Relaxed structures from a DFT study of interstitial C near the interface of nitrided SiO2 on 4H-SiC(11-20)

They can include metastable forms and reference structures, such as a clean host or a free molecule. Learned potentials proposed many of the starting structures, and made any amorphous part.

A periodic cell (C69H4N12O60Si107, charge -2), relaxed in r2SCAN:
252
Lattice="10.6618 0 0 0 10.0772 0 0.2082 1.0451 27.3764" pbc="T T T"
C 9.874 7.926 0.473
Si 2.755 0.272 0.612
C 2.812 2.178 0.576
Si 1 2.795 0.661
Si 9.884 5.043 0.653
Si 6.209 7.834 0.744
Si 0.944 8.086 0.67
C 6.327 9.708 0.713
Si 8.043 0.422 0.773
Si 6.29 2.894 0.815
N 0.902 4.533 0.82
Si 4.6 5.332 0.787
N 1.14 9.828 0.844
N 6.218 4.645 0.911
N 9.51 6.594 0.883
N 4.614 7.076 0.908
N 7.84 2.172 0.962
Si 8.993 7.887 2.046
Si 1.777 5.306 2.139
C 3.658 9.687 2.148
Si 0.079 0.25 2.171
Si 5.407 0.287 2.219
C 0.047 2.129 2.17
Si 3.606 2.794 2.216
C 8.895 4.531 2.196
C 3.572 4.683 2.213
Si 7.198 5.324 2.197
C 1.821 7.191 2.151
C 7.175 7.218 2.193
Si 3.608 7.774 2.188
C 5.358 2.178 2.272
Si 8.886 2.714 2.26
C 8.927 9.841 2.259
Si 2.717 0.241 3.701
C 2.693 2.146 3.73
Si 0.913 2.784 3.713
C 0.928 4.676 3.727
Si 9.806 5.306 3.674
C 9.805 7.202 3.696
Si 0.913 7.809 3.683
Si 6.278 7.828 3.725
C 0.943 9.698 3.741
Si 8.053 0.295 3.779
C 8.025 2.167 3.838
Si 6.266 2.809 3.786
C 6.268 4.698 3.768
Si 4.481 5.314 3.751
C 4.484 7.208 3.767
C 6.28 9.718 3.763
Si 8.946 7.819 5.233
Si 0.054 0.258 5.265
Si 5.382 0.266 5.274
C 0.044 2.158 5.283
C 5.363 2.162 5.31
Si 3.589 2.779 5.271
Si 8.931 2.799 5.308
C 3.589 4.668 5.289
C 8.936 4.682 5.281
Si 1.81 5.306 5.254
Si 7.16 5.313 5.279
C 1.819 7.197 5.266
C 7.162 7.205 5.28
Si 3.593 7.822 5.274
C 3.604 9.712 5.275
C 8.943 9.706 5.305
Si 2.712 0.262 6.805
Si 8.052 0.262 6.819
C 2.706 2.157 6.828
Si 0.931 2.782 6.806
Si 6.263 2.786 6.823
C 0.934 4.669 6.818
C 6.266 4.674 6.832
Si 4.487 5.301 6.809
Si 9.822 5.308 6.799
C 4.493 7.198 6.826
C 9.826 7.198 6.809
Si 0.938 7.818 6.791
Si 6.273 7.823 6.799
C 0.941 9.708 6.829
C 6.271 9.712 6.824
C 8.04 2.159 6.854
Si 1.823 5.3 8.339
Si 7.159 5.303 8.348
C 1.831 7.194 8.347
C 7.165 7.196 8.349
Si 3.607 7.82 8.348
Si 8.943 7.818 8.334
Si 5.382 10.341 8.343
C 5.372 2.158 8.366
C 10.707 2.154 8.365
Si 3.597 2.781 8.355
Si 8.931 2.781 8.367
C 3.6 4.669 8.362
C 8.934 4.67 8.361
C 3.604 9.71 8.363
C 8.94 9.706 8.371
Si 10.715 10.336 8.358
C 2.707 2.154 9.916
C 8.038 2.154 9.921
Si 0.927 2.772 9.893
Si 6.261 2.782 9.886
C 0.935 4.662 9.894
C 6.269 4.671 9.899
Si 4.494 5.3 9.883
Si 9.82 5.294 9.886
C 4.506 7.197 9.901
C 9.836 7.189 9.885
Si 0.952 7.813 9.874
Si 6.284 7.819 9.873
C 0.944 9.702 9.923
C 6.275 9.707 9.884
Si 2.719 10.334 9.898
Si 8.054 10.336 9.894
C 10.701 2.145 11.443
C 5.379 2.164 11.427
Si 3.59 2.781 11.445
C 3.617 4.673 11.433
C 8.922 4.657 11.445
Si 1.831 5.284 11.414
Si 7.149 5.302 11.425
C 1.847 7.191 11.41
C 7.177 7.199 11.414
Si 3.629 7.816 11.435
Si 8.964 7.816 11.413
C 8.939 9.707 11.446
Si 5.397 10.339 11.404
Si 8.917 2.763 11.457
C 3.609 9.713 11.456
Si 10.716 10.325 11.465
Si 9.844 5.298 12.945
C 6.293 9.706 12.949
C 8.017 2.139 13.045
C 2.664 2.157 13.037
Si 0.889 2.735 13.002
Si 6.249 2.784 12.975
C 0.931 4.64 12.972
C 6.265 4.674 13.012
Si 4.48 5.303 12.986
C 4.554 7.186 13.01
C 9.889 7.185 12.955
Si 0.996 7.802 12.962
Si 6.32 7.811 12.965
Si 2.705 10.349 12.996
Si 8.072 10.311 13.006
C 0.951 9.69 13.077
N 2.013 7.119 14.238
N 10.576 2.018 14.328
N 5.225 2.154 14.262
N 3.493 4.638 14.312
N 7.323 7.151 14.275
Si 1.882 5.382 14.4
Si 7.242 5.391 14.45
Si 8.939 7.828 14.43
N 9.012 9.592 14.355
Si 5.345 10.466 14.361
Si 8.991 2.777 14.531
Si 3.641 2.884 14.457
C 8.998 4.68 14.536
Si 3.591 7.832 14.467
C 3.649 9.697 14.479
Si 10.603 10.341 14.557
H 3.14 10.052 15.385
O 6.344 10.109 15.573
O 0.921 5.164 15.725
O 9.642 7.116 15.747
H 8.417 2.292 15.807
O 6.465 4.932 15.797
Si 9.979 5.504 15.902
O 4.189 7.323 15.896
O 3.139 2.525 15.988
O 0.459 9.911 16.078
O 4.162 4.674 17.131
Si 6.408 9.995 17.149
Si 5.746 5.041 17.217
Si 3.346 3.307 17.407
O 9.538 5.036 17.39
Si 4.644 7.586 17.418
O 5.145 9.109 17.624
O 7.78 9.289 17.558
Si 0.552 9.959 17.71
O 6.446 1.391 17.76
O 5.846 6.556 17.759
O 1.922 3.558 18.097
O 0.416 1.422 18.154
O 6.42 3.983 18.229
O 1.976 9.419 18.262
O 3.431 7.315 18.449
O 4.244 2.475 18.481
O 10.094 9.111 18.536
Si 5.852 2.544 18.694
Si 0.969 2.644 19.039
Si 9.887 5.006 18.968
Si 8.54 9.238 18.978
O 0.443 6.04 19.27
Si 2.761 8.486 19.339
O 10.339 3.526 19.434
O 7.901 7.988 19.774
O 8.634 5.468 19.888
O 8.283 10.561 19.881
O 3.965 9.267 20.068
O 6.331 2.309 20.198
O 1.835 2.152 20.304
O 1.796 7.884 20.488
Si 0.668 6.759 20.714
Si 8.445 6.836 20.764
Si 7.237 1.173 20.922
O 9.916 7.391 21.195
O 6.18 10.116 21.401
Si 4.599 9.743 21.477
O 3.779 1.006 21.82
Si 2.391 1.822 21.782
O 1.04 5.655 21.834
O 7.486 6.579 22.017
O 8.105 1.906 22.06
O 1.217 0.979 22.513
O 4.412 8.558 22.545
O 2.738 3.153 22.635
O 9.749 4.009 22.586
O 7.056 4.161 22.863
Si 8.375 3.208 23.001
Si 0.204 5.091 23.118
Si 6.871 5.729 23.282
O 5.348 6.28 23.541
O 10.13 6.277 23.882
Si 5.07 7.877 23.865
O 6.559 8.45 24.05
Si 1.12 10.845 24.128
Si 2.39 3.414 24.206
O 1.267 4.557 24.193
O 8.62 2.695 24.506
O 2.105 9.647 24.516
O 10.249 10.676 24.528
O 7.7 5.846 24.661
O 1.711 2.097 24.834
O 3.663 3.794 25.093
Si 9.135 6.45 25.148
O 4.174 8.294 25.145
O 7.714 10.406 25.065
O 8.949 8.052 25.177
Si 8.983 1.298 25.253
Si 7.544 8.825 25.278
Si 3.03 9.261 25.804
O 9.636 5.68 26.467
Si 4.093 4.05 26.641
O 6.861 8.362 26.645
O 3.545 10.616 26.603
O 9.198 1.515 26.808
H 0.502 3.465 26.803
O 5.639 3.521 26.84
O 4.151 5.678 26.828
O 2.092 8.482 26.831
H 5.998 11.107 27.202

A periodic cell (C69H4N12O60Si107, charge -2), relaxed in r2SCAN:
252
Lattice="10.6618 0 0 0 10.0772 0 0.2082 1.0451 27.3764" pbc="T T T"
C 2.726 2.194 0.579
Si 2.671 0.245 0.651
Si 8.033 0.431 0.747
Si 0.951 2.93 0.657
Si 9.97 5.441 0.697
Si 6.248 7.835 0.741
C 6.332 9.708 0.701
Si 6.265 2.89 0.774
Si 4.611 5.337 0.814
Si 0.981 7.905 0.817
N 7.857 2.187 0.886
N 6.23 4.644 0.904
N 0.892 4.695 0.859
N 4.658 7.088 0.927
N 10.046 7.194 0.897
N 1.043 9.667 0.871
C 0.041 2.17 2.13
C 8.951 4.71 2.123
Si 0.092 0.283 2.199
Si 5.399 0.294 2.216
C 5.353 2.179 2.229
Si 3.593 2.791 2.219
Si 8.912 2.818 2.176
C 3.6 4.686 2.238
Si 1.836 5.319 2.228
Si 7.183 5.319 2.219
C 7.235 7.208 2.187
Si 3.673 7.801 2.248
Si 9.009 7.844 2.208
C 3.645 9.706 2.152
C 8.985 9.741 2.168
C 1.903 7.198 2.251
Si 2.733 0.251 3.738
C 2.691 2.154 3.721
C 8.06 2.186 3.736
Si 0.916 2.793 3.731
Si 9.837 5.317 3.743
C 6.305 9.726 3.743
Si 8.086 0.282 3.75
Si 6.273 2.8 3.759
C 0.949 4.682 3.757
C 6.298 4.693 3.766
Si 4.508 5.315 3.79
C 4.54 7.212 3.796
C 9.853 7.219 3.771
Si 0.981 7.837 3.79
Si 6.32 7.837 3.77
C 0.954 9.726 3.76
Si 0.063 0.272 5.297
Si 5.396 0.268 5.285
C 0.04 2.164 5.266
C 5.372 2.164 5.272
Si 3.593 2.785 5.278
Si 8.934 2.793 5.281
C 3.611 4.673 5.301
C 8.945 4.681 5.277
Si 1.836 5.306 5.303
Si 7.172 5.316 5.308
C 1.854 7.2 5.32
C 7.189 7.206 5.304
Si 3.63 7.833 5.319
Si 8.96 7.834 5.311
C 3.621 9.717 5.281
C 8.953 9.719 5.287
Si 2.718 0.263 6.825
Si 8.049 0.264 6.825
C 2.699 2.157 6.808
C 8.032 2.162 6.81
Si 0.929 2.784 6.809
Si 6.256 2.789 6.816
C 0.939 4.67 6.829
C 6.273 4.674 6.83
Si 4.498 5.303 6.841
Si 9.83 5.31 6.831
C 9.842 7.198 6.845
Si 6.285 7.829 6.838
C 0.945 9.711 6.843
C 6.276 9.713 6.826
C 4.51 7.197 6.857
Si 0.954 7.826 6.85
C 5.357 2.155 8.34
C 10.691 2.153 8.343
Si 3.586 2.781 8.35
Si 8.917 2.781 8.355
C 3.596 4.666 8.368
C 8.93 4.666 8.359
Si 1.822 5.301 8.369
Si 7.157 5.301 8.365
C 1.838 7.19 8.381
C 7.168 7.192 8.374
Si 3.61 7.822 8.384
Si 8.942 7.822 8.369
C 3.6 9.708 8.368
C 8.934 9.708 8.366
Si 5.374 10.34 8.35
Si 10.706 10.335 8.375
C 2.684 2.148 9.895
C 8.015 2.148 9.893
Si 0.907 2.77 9.889
Si 6.242 2.779 9.872
C 0.921 4.655 9.898
C 6.253 4.664 9.898
Si 4.481 5.299 9.904
Si 9.81 5.288 9.898
C 4.501 7.19 9.928
C 9.829 7.182 9.909
Si 0.943 7.812 9.905
Si 6.274 7.816 9.9
C 0.928 9.699 9.935
C 6.261 9.702 9.89
Si 2.701 10.328 9.905
Si 8.035 10.332 9.896
C 10.672 2.137 11.429
C 5.351 2.157 11.409
Si 3.563 2.776 11.436
Si 8.892 2.757 11.438
C 8.896 4.648 11.441
C 3.592 4.665 11.437
Si 1.809 5.275 11.425
Si 7.123 5.296 11.434
C 1.831 7.18 11.435
C 7.16 7.187 11.435
Si 8.945 7.809 11.431
C 8.914 9.699 11.446
Si 5.372 10.33 11.405
Si 3.611 7.811 11.455
C 3.584 9.705 11.459
Si 10.69 10.315 11.47
Si 9.81 5.289 12.946
C 2.631 2.146 13.023
C 7.986 2.129 13.025
Si 0.858 2.726 12.991
Si 6.217 2.774 12.963
C 0.895 4.63 12.976
C 6.233 4.662 13.015
Si 4.452 5.292 12.99
C 4.528 7.173 13.038
C 9.862 7.172 12.973
Si 0.968 7.792 12.977
Si 6.294 7.803 12.978
C 6.263 9.696 12.958
Si 2.671 10.338 12.993
Si 8.04 10.301 12.999
C 0.918 9.679 13.091
N 10.543 2.006 14.324
N 5.194 2.139 14.257
N 3.457 4.625 14.317
N 1.977 7.104 14.259
N 7.29 7.141 14.295
Si 3.608 2.872 14.439
Si 1.844 5.367 14.405
Si 8.905 7.816 14.438
N 8.973 9.582 14.362
Si 5.305 10.451 14.357
Si 8.954 2.764 14.515
C 8.957 4.665 14.536
Si 7.205 5.381 14.451
Si 3.552 7.82 14.482
C 3.61 9.685 14.481
Si 10.564 10.33 14.559
H 3.1 10.049 15.383
O 6.266 10.07 15.599
O 0.881 5.144 15.736
H 8.374 2.27 15.787
O 6.416 4.937 15.806
O 9.603 7.1 15.764
Si 9.938 5.486 15.893
O 4.114 7.328 15.941
O 3.098 2.506 15.975
O 0.393 9.902 16.107
O 4.098 4.66 17.14
Si 5.683 5.033 17.214
Si 6.326 9.967 17.17
Si 3.283 3.288 17.387
O 9.486 5.009 17.385
Si 4.57 7.573 17.46
O 7.691 9.251 17.594
O 5.066 9.098 17.691
Si 0.468 9.919 17.734
O 6.389 1.366 17.781
O 5.774 6.538 17.791
O 1.852 3.523 18.081
O 0.348 1.375 18.216
O 6.352 3.967 18.23
O 1.876 9.359 18.314
O 4.174 2.457 18.477
O 3.375 7.287 18.518
O 10.004 9.074 18.568
Si 5.78 2.53 18.686
Si 0.907 2.629 19.04
Si 9.806 4.978 18.958
Si 8.45 9.204 19.007
O 0.351 6.016 19.299
O 10.274 3.507 19.446
Si 2.661 8.438 19.393
O 7.791 7.967 19.823
O 8.539 5.436 19.87
O 8.214 10.534 19.917
O 6.249 2.294 20.201
O 3.829 9.249 20.156
O 1.784 2.185 20.326
O 1.7 7.822 20.55
Si 0.548 6.718 20.747
Si 8.328 6.778 20.77
Si 7.147 1.154 20.919
O 9.79 7.345 21.232
O 6.104 10.088 21.408
Si 4.519 9.757 21.518
O 3.761 1.065 21.845
Si 2.363 1.861 21.784
O 0.851 5.598 21.883
O 7.377 6.455 22.03
O 7.976 1.895 22.091
O 1.224 0.97 22.53
O 9.434 4.137 22.632
O 4.346 8.617 22.645
O 2.655 3.192 22.666
O 6.823 4.073 23.031
Si 8.185 3.174 23.064
Si 10.626 5.116 23.159
Si 6.755 5.677 23.337
O 5.255 6.274 23.618
O 2.461 6.758 23.819
Si 5.018 7.882 23.919
O 10.056 6.401 23.966
O 6.537 8.376 24.057
Si 1.17 10.804 24.132
Si 2.241 3.414 24.221
O 0.927 4.346 24.191
O 8.579 2.586 24.522
O 2.14 9.6 24.532
O 10.313 10.583 24.562
O 7.665 5.801 24.682
O 1.749 2.031 24.882
C 2.069 6.548 24.859
O 7.846 10.197 24.972
O 3.47 3.932 25.113
Si 8.965 6.698 25.146
Si 9.006 1.189 25.218
Si 7.637 8.619 25.222
O 4.23 8.346 25.271
Si 3.018 9.263 25.862
Si 4.015 4.078 26.644
O 9.54 6.196 26.58
O 7.031 8.334 26.69
O 3.493 10.613 26.657
O 9.194 1.326 26.796
O 5.573 3.543 26.804
H 0.434 3.668 26.783
O 1.993 8.488 26.842
O 4.127 5.702 26.863
H 5.993 11.094 27.19

A periodic cell (C69H4N12O60Si107, charge -1, net moment 1 μB), relaxed in r2SCAN:
252
Lattice="10.6618 0 0 0 10.0772 0 0.2082 1.0451 27.3764" pbc="T T T"
Si 2.644 0.189 0.607
C 2.716 2.131 0.607
Si 0.955 2.881 0.641
Si 6.247 7.819 0.635
Si 8.024 0.415 0.692
Si 4.588 5.275 0.725
Si 9.976 5.387 0.659
Si 0.969 7.854 0.735
C 6.311 9.697 0.691
Si 6.254 2.848 0.755
N 7.844 2.161 0.909
N 0.895 4.643 0.854
N 6.213 4.6 0.866
N 4.666 7.03 0.865
N 10.044 7.138 0.881
N 1.018 9.614 0.856
C 0.039 2.132 2.135
C 8.945 4.673 2.107
C 7.224 7.174 2.117
Si 9 7.801 2.147
C 3.631 9.66 2.131
C 8.973 9.705 2.129
Si 0.083 0.244 2.157
Si 5.385 0.263 2.183
C 5.35 2.148 2.237
Si 3.587 2.749 2.201
Si 8.912 2.785 2.16
C 3.597 4.648 2.2
Si 1.837 5.28 2.189
Si 7.172 5.287 2.16
C 1.898 7.158 2.2
Si 3.676 7.752 2.168
Si 2.732 0.219 3.7
Si 8.08 0.251 3.709
C 2.7 2.121 3.729
C 8.07 2.154 3.741
Si 0.924 2.756 3.712
Si 6.278 2.769 3.744
C 0.945 4.65 3.738
C 6.297 4.664 3.737
Si 4.508 5.279 3.735
Si 9.831 5.287 3.704
C 4.534 7.178 3.742
C 9.845 7.189 3.73
Si 0.975 7.798 3.729
Si 6.315 7.8 3.698
C 0.949 9.691 3.733
C 6.299 9.692 3.716
Si 0.07 0.242 5.268
Si 5.406 0.24 5.255
C 0.057 2.136 5.27
C 5.39 2.137 5.278
Si 3.608 2.754 5.264
Si 8.946 2.764 5.274
C 3.615 4.645 5.274
C 8.948 4.654 5.26
Si 1.836 5.276 5.269
Si 7.173 5.286 5.267
C 1.853 7.174 5.274
C 7.186 7.18 5.255
Si 3.634 7.798 5.266
Si 8.962 7.803 5.263
C 3.625 9.688 5.258
C 8.955 9.692 5.262
C 2.724 2.136 6.815
C 8.056 2.14 6.819
Si 0.947 2.759 6.806
Si 6.278 2.763 6.809
C 0.95 4.648 6.814
C 6.283 4.653 6.812
Si 4.505 5.279 6.808
Si 9.838 5.283 6.8
C 4.513 7.175 6.812
C 9.845 7.177 6.807
Si 0.961 7.799 6.804
Si 6.291 7.801 6.792
C 0.956 9.688 6.818
C 6.287 9.69 6.801
Si 2.732 10.318 6.802
Si 8.064 10.322 6.801
C 5.388 2.139 8.347
C 8.946 4.649 8.347
Si 1.837 5.279 8.347
Si 7.171 5.283 8.344
C 1.847 7.175 8.342
C 7.178 7.177 8.333
Si 3.624 7.8 8.347
Si 8.955 7.799 8.339
C 8.952 9.689 8.347
Si 5.396 10.322 8.336
C 10.721 2.135 8.352
Si 3.611 2.761 8.355
Si 8.943 2.76 8.356
C 3.614 4.65 8.35
C 3.618 9.69 8.35
Si 0.067 10.318 8.359
C 2.718 2.137 9.906
C 8.049 2.137 9.902
Si 0.938 2.754 9.895
Si 6.272 2.764 9.882
C 0.944 4.644 9.888
C 6.279 4.653 9.886
Si 4.504 5.282 9.884
Si 9.829 5.276 9.888
C 4.517 7.179 9.889
C 9.846 7.172 9.877
Si 0.963 7.795 9.878
Si 6.294 7.802 9.87
C 0.954 9.686 9.914
C 6.286 9.69 9.871
Si 2.731 10.317 9.898
Si 8.064 10.32 9.887
C 5.387 2.149 11.418
C 10.709 2.13 11.435
C 8.928 4.641 11.437
C 3.622 4.657 11.425
Si 1.836 5.267 11.421
Si 7.155 5.286 11.426
C 1.855 7.175 11.404
C 7.184 7.184 11.403
Si 3.636 7.8 11.432
Si 8.971 7.8 11.413
C 3.618 9.697 11.446
C 8.947 9.692 11.433
Si 5.405 10.324 11.404
Si 8.924 2.747 11.455
Si 3.596 2.765 11.451
Si 10.725 10.309 11.468
C 9.892 7.171 12.945
C 6.299 9.694 12.945
C 2.67 2.146 13.037
C 8.022 2.127 13.036
Si 0.893 2.72 13.007
Si 6.25 2.771 12.979
C 0.932 4.625 12.971
C 6.268 4.661 13.005
Si 4.483 5.289 12.987
Si 9.844 5.283 12.953
C 4.558 7.173 12.994
Si 1 7.789 12.961
Si 6.324 7.799 12.962
Si 2.712 10.338 12.998
Si 8.078 10.299 13.004
C 0.957 9.677 13.071
N 2.018 7.105 14.227
N 10.578 2.001 14.322
N 5.221 2.144 14.26
N 3.493 4.629 14.303
N 7.327 7.139 14.262
N 9.018 9.579 14.341
Si 1.882 5.372 14.408
Si 8.941 7.817 14.426
Si 5.356 10.455 14.371
Si 8.994 2.764 14.536
Si 3.636 2.877 14.481
C 8.994 4.669 14.543
Si 7.234 5.38 14.461
Si 3.596 7.819 14.457
C 3.657 9.685 14.473
Si 10.61 10.322 14.57
H 3.145 10.034 15.38
O 6.363 10.112 15.577
O 0.916 5.154 15.725
O 9.65 7.115 15.733
H 8.412 2.268 15.801
O 6.421 4.938 15.786
Si 9.974 5.503 15.918
O 4.212 7.301 15.862
O 3.102 2.544 16.003
O 0.459 9.869 16.079
O 4.112 4.679 17.133
Si 5.698 5.048 17.215
Si 6.38 10.02 17.166
Si 3.286 3.32 17.446
O 9.513 5.074 17.403
Si 4.619 7.591 17.399
O 5.111 9.117 17.585
O 7.758 9.367 17.625
Si 0.535 9.975 17.725
O 6.373 1.422 17.757
O 5.817 6.562 17.755
O 0.389 1.461 18.052
O 1.879 3.554 18.179
O 6.38 3.996 18.218
O 1.938 9.43 18.323
O 3.366 7.308 18.369
O 4.191 2.491 18.507
O 10.063 9.194 18.587
Si 5.797 2.571 18.709
Si 9.827 5.009 18.994
Si 0.868 2.624 19.06
Si 8.517 9.344 19.051
O 0.43 5.969 19.33
Si 2.74 8.439 19.344
O 10.215 3.498 19.405
O 7.924 8.066 19.819
O 8.581 5.524 19.899
O 8.231 10.644 19.988
O 4 9.147 20.052
O 6.272 2.37 20.212
O 1.573 2.037 20.372
O 1.822 7.791 20.504
Si 0.687 6.681 20.774
Si 8.456 6.897 20.784
Si 7.143 1.254 21.001
O 9.948 7.354 21.24
O 6.068 10.198 21.44
Si 4.507 9.74 21.471
O 3.557 0.919 21.724
Si 2.09 1.575 21.845
O 1.047 5.569 21.901
O 7.474 6.756 22.037
O 7.895 2.038 22.192
O 0.974 10.711 22.519
O 9.619 4.081 22.622
O 4.333 8.602 22.592
O 2.404 2.864 22.77
O 6.953 4.389 22.876
Si 8.208 3.379 23.065
Si 0.176 5.028 23.177
Si 6.881 5.943 23.32
O 5.362 6.423 23.648
O 10.254 6.296 23.946
Si 5.045 8.006 23.908
O 6.511 8.667 24.029
O 9.811 1.159 24.134
Si 0.669 10.496 24.158
Si 2.073 3.075 24.342
O 1.075 4.343 24.315
O 2.129 9.66 24.443
O 8.269 3.09 24.669
O 7.768 6.159 24.663
O 10.531 9.021 24.707
O 1.351 1.794 24.97
C 9.279 8.574 24.964
Si 9.232 6.74 25.099
Si 7.556 9.191 25.143
O 7.339 10.796 25.102
Si 8.701 1.612 25.164
O 3.409 3.522 25.171
O 4.177 8.332 25.238
Si 2.931 9.257 25.742
Si 3.993 3.935 26.609
O 9.586 6.096 26.568
O 7.071 8.482 26.559
O 9.151 1.406 26.721
O 3.455 10.554 26.65
O 5.564 3.45 26.822
H 0.423 3.612 26.787
O 4.096 5.574 26.813
O 1.969 8.431 26.779
H 5.981 11.092 27.179
